crystal  space group  system  method  solution energy of Cu on the Si site [eV]  ΔH_sol(Cu on Si site) at saturation [eV]  Cu_Si defect relaxation volume ΔV_rel [Å³]
CoNiSi4  R-3m  dilute Cu dopant  r2SCAN  0.68  0.70  1.2